Computed values

[a search for hops corrected in HSE06 (with a learned potential, which alone relaxed some or all structures)] magnesium metagermanate in C2/m, ion: H, by: interstitial, directions: 1: migration barrier for interstitial H along the easiest path, by HSE06 = 0.18 eV